{"formula": "β-phase Si3N4 (0001) surface with areal densities of 6.0 NH2/nm² and 6.0 NH/nm²", "case": "band of the antisymmetric N-H stretch of NH2 bonded to Si (one mode per cell) at the reacting site before the step N-H* + N-HfCl3* → (N)2HfCl2* + HCl (earlier: HfCl4 binds at N-H and loses Cl as HCl), A_cell = 1.5 nm²", "xc": "rev-vdW-DF2", "mean bond distance of the stretching bonds [Å]": 1.018}
{"formula": "a-In-Zn-O (cation ratio In:Zn = 1:5)", "case": "H atom (of a hydroxyl; nearest O at 0.982 and 2.87 Å; its O has Zn at 1.98 Å (which has 4 O), Zn at 2.01 Å (4 O), Zn at 2.07 Å (4 O); H at 1.53 Å) at two interstitial H from a split H2 (charge 0; as one H on metal and a hydroxyl; the metals nearest to either H are Zn at 1.7 Å, Zn at 1.7 Å, Zn at 2.3 Å, Zn at 2.4 Å and Zn at 2.6 Å)", "xc": "HSE06 on r2SCAN geometries", "remark": "such values missed their lab check, which had only other elements; a learned potential made the glass", "²H QCC (C_Q) [MHz]": 0.250, "asymmetry ηQ of the quadrupole coupling tensor": 0.06}
{"formula": "Si3Ge (P-4m2) with a substitutional Tl concentration of 3.8×10²⁰/cm³ (1.04% of Si lattice sites)", "case": "ordered alloy, periodic neutral dopants, site beside 2 Si and 2 Ge, undoped r2SCAN lattice, site symmetry mm2, no SOC", "xc": "DFT (r2SCAN)", "remark": "not checked against measurements; another form is close in energy, and other methods may prefer it", "doping-induced valence band edge shift (aligned at the host cores) [eV]": 0.160, "retained spectral weight at the valence band maximum (VBM) [%]": 76, "projection of the VBM state onto Tl [%]": 7.2, "ΔEC on doping (host-core aligned) [eV]": 0.022, "unfolded spectral weight of the conduction band minimum [%]": 98, "CBM weight on Tl [%]": 0.4}
{"formula": "splitting of surface-bound HCOOH into surface-bound COOH and H on the iridium (111) surface already carrying 1.9 ethylcyclopentadienyl ligands per square nanometer", "case": "lateral cell area: 1.61 nm²", "xc": "harmonic transition-state theory on RPBE//rev-vdW-DF2", "lg(k_fwd/s⁻¹) at 200 °C": 0.2, "lg(k_fwd/s⁻¹) at 300 °C": 2.0, "lg(k_fwd/s⁻¹) at 400 °C": 3.3, "lg(k_rev/s⁻¹) at 300 °C, site-normalised, unit coverages": -3.4}
{"formula": "C diffusion along the Σ13 (510)[001] symmetric tilt grain boundary in fcc Cu", "xc": "RPBE", "remark": "the same calculation in r2SCAN missed its lab check", "substitutional C energy relative to the most stable C site there [eV]": 0.63, "ΔE(C_i) relative to the most stable C state there [eV]": 0.00}
{"formula": "diamond (C)", "case": "complex formed by a substitutional Sn atom and a substitutional N atom (SnC–NC), lowest formation energy configuration for each q", "xc": "DFT (r2SCAN)", "relaxation volume of the defect with charge 0 [Å³]": 18.3, "minimum dE_f/dε over defect orientations for biaxial tensile strain in the (001) plane, charge state 0 [meV/%]": -997, "biaxial strain coefficient of the defect formation energy ((001) plane, tensile positive), highest value over all orientations, charge state 0 [meV/%]": -762, "strain derivative of the defect formation energy for uniaxial stress along [110] (tensile strain positive), charge state 0, minimum over defect orientations [meV/%]": -571, "strain derivative of the defect formation energy for uniaxial stress along [110] (tensile strain positive), charge state 0, maximum over defect orientations [meV/%]": -355}
{"formula": "amorphous In-Ga oxide (In:Ga = 3:1)", "case": "O atom (bonded to 3 In; 3.02 Å from the defect) at an O vacancy holding two H (charge +2; as one H on metal and a hydroxyl; the missing O was bonded to 3 In and 1 Ga; nearest metals In at 2.1 Å, Ga at 2.2 Å, In at 2.2 Å, In at 2.5 Å and In at 3.4 Å)", "xc": "DFT (r2SCAN)", "remark": "such values missed their lab check; a learned potential made the glass", "C_Q(¹⁷O) [MHz]": 4.69, "asymmetry ηQ of the quadrupole coupling tensor": 0.70}
{"formula": "O in a subsurface interstice of ferromagnetic Ni(111)", "case": "least strongly bound atom of the O adlayer (4.2 nm⁻², 2 per cell), lowest-energy site at a depth of up to 2.15 Å, other adatoms remaining on the surface", "xc": "BEEF-vdW on rescaled rev-vdW-DF2 geometries", "remark": "the same calculation in rev-vdW-DF2 missed its lab check on pure metals", "E − E(O on surface) [eV]": 2.41}